DFT results

MACE-MPA-0+D3(BJ) (machine-learned potential) predicts that an isolated sheet of dibismuth tritelluride (Bi₂Te₃) (R3̄m, #166) (1 layer thick) has a cleavage energy of 0.49 J/m^2. PBEsol predicts that Al2B4N3P3 (Cm) has an electronic DOS in a window of about ±0.4 eV centered on the Fermi energy of 0.091 states/eV per atom. PBEsol predicts that a neutral N-site vacancy (next to 3 Sc and 3 Y) in YScGaN₃ (P3m1, #156) (24 atoms/cell) has an average outward displacement of the defect's nearest neighbors of 0.052 Å and a max. displacement of host atoms of 0.071 Å. PBEsol predicts that the (001) surface of TaW2 (Fmmm) (13.5 Å film) has a work function of 4.88 eV.